formula; symmetry; case; functional; remark; result
5-coordinated surface site of GaF3 (01-12); -; reaction Ga* + 3 F* + 3 HNMe2(g) → Ga vacancy + Ga(NMe2)3(g) + 3 HF(g) at a top Ga atom (originally bonded to 5 F), surface area of 2.01 nm² per cell; rev-vdW-DF2//r2SCAN+rVV10; r2SCAN+rVV10 missed its lab check on which materials etch; overall reaction energy per atom removed 5.11 eV
Al3Ta; I4/mmm; chlorine atom occupying an aluminum lattice site, Wyckoff position 2b (Al), D0_22 phase; DFT-r2SCAN; not checked against measurements; "formation energy above that of the most favorable Cl site, at the Al-rich extreme where the formation energy of a native defect falls to zero 2.98 eV; formation energy above that of the most favorable Cl site, at the Ta-rich extreme where the formation energy of a native defect falls to zero 0.00 eV; relative formation energy of Cl (most stable site = 0) at chemical potentials midway between the two limits 1.33 eV"
gas-phase bond fission of ZrClI yielding ZrCl + I; -; -; r2SCAN-D4//ωB97X-D3(BJ); "not checked against measurements; a ground state's spin is unsure"; 0 K bond dissociation energy 3.83 eV
activated complex of the gas-phase reaction in which SiH4 silylates Nb(CH3)3Cl2 to yield Nb(SiH3)(CH3)3Cl and HCl; -; on the S = 0 spin surface; ωB97X-D3(BJ); -; "incipient H–Cl bond distance 1.32 Å; Mayer bond order of the forming H-Cl bond 0.81"
tetragonal P42/nmc phase of ZrO2 with 3.12% of the O sublattice left vacant without charge compensation; -; lattice-matched to the (001) plane of the polar phase at +2% biaxial strain, in its own lowest-energy orientation, Zr32O62 supercell; HSE06 on r2SCAN+rVV10 geometries; "not checked against measurements; the atoms moved further after the cell was relaxed, which leaves some stress"; calculated E_g (counting any defect levels) 1.96 eV
O/Ru(10-10) with 13.1 O atoms nm⁻² adsorbed on the originally clean surface; -; surface area of 0.92 nm² per cell; r2SCAN+rVV10; "from a provisional projection; r2SCAN+rVV10's magnetism here may be an artefact"; "mean ICOHP in the starting surface of the ruthenium–ruthenium back bonds that remain intact, surface Ru subsequently bonded to 2 added O -1.60 eV; post-modification mean ICOHP of surviving Ru-Ru back bonds at surface Ru bonded to 2 added O -1.26 eV"
N_O in amorphous In-Ga oxide (In:Ga = 1:1); -; O site, first coordination shell in the undefected structure: 2 Ga (1.84, 1.86 Å) + 1 In (2.08 Å); DFT-r2SCAN; "a learned potential made the glass; not checked against measurements, and a related check on crystals missed; one site in one model"; E(+/-) - E_VBM 1.33 eV
rearranged form of amorphous Si3N4 with NH2 and NH, after adsorbing 6.9 HF per nm²; -; removal of one surface atom as SiF4(g), 1.16 nm² cell; RPBE//r2SCAN+rVV10; "not checked against measurements; a rebuilt layer, which a real surface needn't reach; an upper bound; one patch of a glass that a learned potential made"; energy required for removal at the least strongly held site found, any ligands being taken from the surface 3.46 eV
Si52N56H16 supercell representing Si-rich amorphous SiN:H with 13 at% H; -; reaction Si-H + HF → Si-F + H2 of one molecule with one Si-H bond, for a single site chosen for its low-energy transition state, bond length 1.47 Å, the Si under attack bound to 1 H and 3 N and the departing H to 1 Si; r2SCAN+rVV10; the glass is a bond-switching model; "zero-point contribution to the precursor-state energy (referenced to the gas-phase molecule and pristine glass) 0.08 eV; ZPE-corrected minus uncorrected reaction energy (relative to the free gas and the empty glass, by-product released to the gas phase) -0.14 eV"
cleavage of the Si-N bond in SiH2(NH2)-NHSiH3 (a model cluster for hydrogen-rich silicon nitride or polysilazane) by aqueous HF; -; 3 additional explicit water molecules, 1 M etchant, associative mechanism; ωB97M-V/SMD//B3LYP-D4; "this method missed its lab check; probably overstates the barrier, as another protonated group would leave first; ωB97M-V's Si-N barriers are far below those from measured etch rates"; "gas-phase electronic energy term in the Gibbs free energy barrier ΔG‡ at 25 °C 88.7 kJ mol⁻¹; continuum solvation contribution to the Gibbs energy of activation at 25 °C -17.6 kJ mol⁻¹; contribution of the zero-point energy change to the free energy of activation at 25 °C -9.2 kJ mol⁻¹; thermal correction to ΔH‡ at 25 °C (ZPE not included) -4.2 kJ mol⁻¹; −TΔS‡ at 25 °C 7.3 kJ mol⁻¹"
clean (100)-oriented TiN surface; -; "reaction MoO2Br2 → MoO2Br2* (between the inhibitors) at a full inhibitor layer of aniline (bound by aniline → C6H6N* + ½ H2; 4.5 per nm²), A = 1.78 nm² per cell"; optB88-vdW//r2SCAN+rVV10; "not checked against measurements; the top may be a constrained point on the way into the layer"; transition-state energy relative to the separated reactants 0.34 eV
Nb2O5 in non-crystalline form; -; one Ar atom, min.-energy site, 1 cell, d(center–nearest atom) = 2.73 Å in pristine glass, min. contact d(Ar···O) = 2.88 Å; PBE0-D3(BJ) on r2SCAN+rVV10 geometries; "not checked against measurements; a learned potential made the glass"; E(host + dissolved gas) − E(host) − E(free gas) 0.13 eV
Y-substituted AlN in the zinc blende structure, with an Y cation site fraction of 33.3%; -; stress-free, Al32Y16N48 SQS supercell, one configuration; DFT-r2SCAN; not checked against measurements; relative energy with respect to the wurtzite phase 98.7 meV per formula unit
gas-phase dissociative ionization e⁻ + Ru(acac)2(CO)2 → Ru(acac)2(CO)⁺ + CO + 2 e⁻; -; acac: acetylacetonato; ωB97M-V//ωB97X-D3(BJ); not checked against measurements; thermochemical threshold at 0 K 8.56 eV
polar Pca2₁ phase of Hf0.5Zr0.5O2 with 9.38 cat.% Ba and compensating vacancies on 4.69% of O sites; -; stress-free, Zr15Hf14Ba3O61 SQS supercell, one configuration; r2SCAN+rVV10; a more distorted form of the stress-free polar phase is lower; "effective number of nearest neighbors of O 3.1; average bond length of O 2.132 Å"
6-atom Mo cluster on the Ir(111) surface; -; adsorption only, no surface reaction; RPBE; the same calculation in r2SCAN+rVV10 missed its lab check; energy of the heaped or upright form less the flat-lying form 0.55 eV
SiO2 in non-crystalline form; -; one Kr atom; transition-state theory on PBE0-D3(BJ) on r2SCAN+rVV10 geometries; "not checked against measurements; a learned potential made the glass; may hold only below about 10^5 Pa; uncertain by an order of magnitude or more"; median log10 gas permeability over 5 cells (mol·m⁻¹·s⁻¹·Pa⁻¹, dilute limit, 25 °C) -42.1
bare monoclinic WO3(001); -; ordered monolayer of the carboxylic acid C12H24O2 (R-COOH → RCOO* + H*, R = undecyl, H* on a surface anion), 1.84 molecules per nm², 1 per cell; rev-vdW-DF2; protons moved, so the layer isn't quite the equation's product; "count of tail torsion angles in the gauche state 0 per cell; mean number of adsorbate–substrate bonds 1 per molecule; O(molecule)–W(surface) bond length 2.17 Å"
gaseous RuHF2; -; name: difluorohydridoruthenium; PBE0-D3(BJ)//ωB97X-D3(BJ); not checked against measurements; "vertical ionization energy 10.67 eV; AIE 10.54 eV; vertical first electron affinity 1.75 eV; adiabatic electron affinity 1.85 eV; anion vertical electron detachment energy (VEDE) 2.00 eV"
gaseous AsCl2(SMe); -; name: dichloro(methanethiolato)arsine; ωB97M-V//ωB97X-D3(BJ); -; "As 4p weight in the excess-electron MO of the relaxed anion 68 %; S 3p weight in the excess-electron MO of the relaxed anion 18 %; Cl 3p weight in the excess-electron MO of the relaxed anion 12 %; r_rms of the extra electron's orbital in the relaxed anion 1.9 Å"
near-interface trivalent silicon (two N back bonds, one O back bond), Si4O5N2 on Si(001); -; 1.9 Å into the amorphous Si4O5N2 from interface 1, total charge 0, reaction: Si• + HF → Si-F + H; r2SCAN + harmonic transition-state theory; "one path at one site in one model; the bonds that change differ from those named; the released atom ends up bonded, not free; may include a change elsewhere in the stack; only H's modes are counted; no tunnelling; not checked against measurements"; "forward H/D kinetic isotope effect at 125 °C 4.6; forward H/D kinetic isotope effect at 400 °C 2.6"
sapphire (Al2O3); -; Fe_Al, charge -1, spin 2, about C1 symmetry, nucleus: O with 3 Al at 1.80 to 1.91 Å and 1 Fe at 2.01 Å, 2.01 Å from the atom with the most spin; PBEsol on HSE06 geometries; -; "isotropic hyperfine interaction with the oxygen-17 nucleus -9.72 MHz; uniaxial hyperfine constant b of the oxygen-17 nucleus (A∥ = a + 2b) -2.26 MHz; e²qQ/h for ¹⁷O 2.05 MHz; spin density integrated over the atom's Voronoi cell 0.063 electrons"
4H-SiC; -; Ir_C, Wyckoff 2a site, 4-fold coordinated by Si, mean neighbour distance 1.89 Å; DFT-r2SCAN; this charge state isn't settled; "closest iridium–silicon distance, charge state +1 2.18 Å; off-center displacement of Ir (charge state +1) 0.07 Å; closest iridium–silicon distance, charge state 0 2.21 Å; off-center displacement of Ir (charge state 0) 0.41 Å; closest iridium–silicon distance, charge state -1 2.21 Å; off-center displacement of Ir (charge state -1) 0.52 Å"
gaseous MoMeF4; -; name: tetrafluoro(methyl)molybdenum; B2GP-PLYP-D3(BJ)//ωB97X-D3(BJ); not checked against measurements; "vertical ionization energy 9.52 eV; vertical first electron affinity 1.87 eV; adiabatic electron affinity 2.75 eV; anion vertical electron detachment energy (VEDE) 3.38 eV"
amorphous InGaZnO4 with 6.9 OH per nm²; -; "reaction O-Ga(NMe2)2* + H2O → O-Ga(NMe2)(OH)* + HNMe2 (co-reactant's ligand exchange; following O-H* + Ga(NMe2)3 → O-Ga(NMe2)2* + HNMe2; the grafted Ga is bonded to one O and one OH of the surface), 1.16 nm² cell"; r2SCAN+rVV10; one patch of a glass that a learned potential made; "transition-state Bader charge of the reacting Ga atom 1.85 e; transition-state Bader charge of the reacting N atom -1.22 e; transition-state Bader charge of the reacting O atom -1.23 e; transition-state Bader charge of the reacting H atom 0.56 e"
metathesis reaction PtCl2(CO)2 + Al(CH3)3 → Pt(CH3)Cl(CO)2 + Al(CH3)2Cl in the gas phase; -; -; ωB97M-V//ωB97X-D3(BJ); not checked against measurements; Δ‡H at 298 K (singlet PES, referenced to separated reactants) -4.5 kJ mol⁻¹
gas-phase reaction GeH3Cl → GeH2Cl + H; -; -; r2SCAN-D4//PBE0-D3(BJ); -; BDE at 298 K 334.4 kJ mol⁻¹
H-covered Si0.75Ge0.25(001)-2×1, coherently strained to Si (−1.0% in-plane strain); -; "reaction PH3(g) + H* → PH2* + H2(g) (exchange with a surface group; the two bonds swap partners) at a surface Si atom, A = 2.36 nm² per surface cell"; ωB97M-V//r2SCAN+rVV10; "not checked against measurements; one random arrangement of the alloy"; "activation energy from the adsorbed state 2.57 eV; transition-state energy relative to the separated reactants 2.29 eV; reverse barrier from the adsorbed products 2.54 eV; overall reaction barrier, maximum energy rise from any state to a subsequent state, including product desorption 2.57 eV"
the gas-phase reaction AlMe2(NEt2) → AlMe2(NHEt) + C2H4; -; -; ωB97M(2)//PBE0-D3(BJ); not checked against measurements; single-step barrier height in enthalpy at 298 K 293.2 kJ mol⁻¹
amorphous Ga-Zn oxide (Ga:Zn = 1:1); -; "Zn atom (neighbours O at 1.96, 1.97, 1.98 and 2.01 Å; nearest metal Zn at 2.75 Å; 4.77 Å from the defect) at an O vacancy (charge +1; the missing O was bonded to 2 Ga and 2 Zn; nearest metals Ga at 1.8 Å, Ga at 1.8 Å, Zn at 2.3 Å, Zn at 2.4 Å and Zn at 3.5 Å)"; HSE06 on r2SCAN geometries; "a learned potential made the glass; this form is never the stable one in HSE06"; "atomic s spin population ρ_s in the PAW sphere 0.003 electrons; spin-up minus spin-down p occupancy of the atom's PAW sphere 0.002 electrons; d contribution to the atomic spin moment inside the PAW sphere 0.001 electrons"
amorphous Ga-Zn oxide (Ga:Zn = 5:1); -; "Ga atom (neighbours O at 1.87, 1.94, 2.02 and 2.04 Å; H at 1.68 Å; nearest metal Ga at 3.02 Å; 1.68 Å from the defect) at an O vacancy holding one H (charge 0; as H on metal; the missing O was bonded to 3 Ga; nearest metals Ga at 1.5 Å, Ga at 1.8 Å, Ga at 2.1 Å, Ga at 3.2 Å and Ga at 3.7 Å)"; HSE06 on r2SCAN geometries; "not checked against measurements; a learned potential made the glass; this method's Ga and In couplings were 30 to 70% too small in two measured radicals; the isotropic part lacks core polarization; this form is never the stable one in HSE06"; "isotropic hyperfine parameter for ⁶⁹Ga 414 MHz; ⁶⁹Ga principal HFCC (smallest in magnitude) 389 MHz; intermediate-magnitude principal value of the ⁶⁹Ga hyperfine tensor 390 MHz; ⁶⁹Ga hyperfine coupling A_zz (largest-magnitude principal value) 462 MHz"
Ni2Si; Pnma, no. 62; O_i, p(O2) = 1 bar, compound formation neglected; PBEsol on rescaled r2SCAN geometries; not checked against measurements; "log10 of the equilibrium concentration of dissolved O in atoms per host atom at 100 °C -6.3; log10 of the equilibrium concentration of dissolved O in atoms per host atom at 400 °C -5.6; log10 of the equilibrium concentration of dissolved O in atoms per host atom at 800 °C -5.2"